Simulation summary

## a-Hf0.5Zr0.5O2/a-SiO2 interface with a nearby oxygen vacancy, 3.1 Å from interface 1 in a-SiO2, coordinated by 2 Si
TASK results
remark: one site in one model; a metastable level in HSE06; a nearby site is lower; a lower state of another sort isn't counted; the same calculation in HSE06 missed its lab check
+1/0 CTL referenced to the VBM of amorphous Hf0.5Zr0.5O2: 2.10 eV